Calculated properties

[r²SCAN50] orthorhombic ordered HgS₀.₂₅Se₀.₂₅Te₀.₅ [Amm2]: calculated minimum direct energy gap = 2.120 eV
[PET-OMat-S (machine-learned potential)] NaK2AgO2 [I4/mmm]: GH = 12.08 GPa, isotropic Young's modulus in the Voigt–Reuss–Hill (VRH) scheme = 31.87 GPa, elastic stiffness c11 = 46.35 GPa, elastic stiffness c12 = 8.22 GPa, elastic stiffness c13 = 12.84 GPa, elastic stiffness c33 = 137.7 GPa
[rMS-RPBEl] Y2HfC3 [I4/mmm]: DOS within ~0.2 eV of EF = 0.610 states/eV per atom
[PBEsol] IrNiSn4 [P4/mmm]: electrical resistivity at 300 K = 13 μΩ cm
[MS2] cubic Ti₂MoPd [Fm3̄m]: ΔHf = -0.4 eV/atom
[r²SCAN] orthorhombic CdSO₄ [Cmcm], in the CaSO₄ lattice: average nearest-neighbor distance = 1.627 Å, mean distance between the cadmium site and the 8 closest atoms = 2.455 Å
[WC] monoclinic ordered YAgSe₁.₅S₀.₅ [Cm], under 4 GPa pressure: calculated minimum direct energy gap = 1.387 eV
[MACE-MPA-0 (machine-learned potential)] rhombohedral ordered Cs₁.₅Li₁.₅P [R3̄m], in the Cs₃Li₃As₂ lattice (remark: without LO-TO splitting): ω_max(Γ) = 458 cm^-1
[LDA] monoclinic CaCdH₂O₂F₂ [Pm]: GH = 26.83 GPa, isotropic Young's modulus in the Voigt–Reuss–Hill (VRH) scheme = 73.65 GPa, highest Gamma-point phonon wavenumber of the calculated cell = 3214 cm^-1, mixing enthalpy with respect to Pmn21 CaHOF and Pmn21 CdHOF = -5.361 meV per atom, ν (Hill average) = 0.373, polycrystalline longitudinal sound velocity = 5.587 km s⁻¹
[MACE-MPA-0+D3(BJ) (machine-learned potential)] rhombohedral CdHgZn₅S₇ [R3m]: elastic stiffness c44 = 19.68 GPa, ν (Hill average) = 0.348, polycrystalline longitudinal sound velocity = 4.609 km s⁻¹, polycrystalline transverse sound velocity = 2.223 km s⁻¹, Debye temperature (elastic) = 269.2 K
[PBEsol] orthorhombic WMoRu₅Cu [Amm2]: Debye temperature (elastic) = 479.5 K
[LDA] cubic CsRbTe [F4̄3m] (remark: without LO-TO splitting): ω_max(Γ) = 91 cm^-1
[r²SCAN] MgSeO4 [I-4], +1.5% biaxial strain in the (001) plane: lowest zone-center optical phonon frequency (negative if imaginary) = 99.43 cm^-1, average electronic part of the relative permittivity = 2.099, orientationally averaged refractive index in the long-wavelength limit = 1.449, linear birefringence (e-ray index minus o-ray index) = 0.000
[PBEsol] tetragonal ordered Ga₀.₂₅Al₀.₇₅P₀.₅Sb₀.₅ [P4̄m2], -1% axial strain in the [001] direction (remark: doubtful): average electronic part of the relative permittivity = 11.41, orientationally averaged refractive index in the long-wavelength limit = 3.378
[optB88-vdW] tetragonal HfZrCN [P4/mmm] (remark: doubtful: it includes the strain energy of another functional's geometry): ΔHf = -1.7 eV/atom
[GFN1-xTB (tight binding)] cubic ZrS₂ [Fd3̄m]: highest Gamma-point phonon wavenumber of the calculated cell = 305.3 cm^-1